Simulation summary

According to G0W0@ωB97X-D3(BJ)//ωB97X-D3(BJ), gaseous BF3(NCMe) (name: (acetonitrile)trifluoroboron) (remark: not checked against measurements) has a binding energy of occupied level 11 counted down from the HOMO, degenerate levels counted once of 26.4 eV, a binding energy of occupied level 12 counted down from the HOMO, degenerate levels counted once of 30.7 eV, a binding energy of occupied level 13 counted down from the HOMO, degenerate levels counted once of 36.3 eV and a binding energy of occupied level 14 counted down from the HOMO, degenerate levels counted once of 37.4 eV.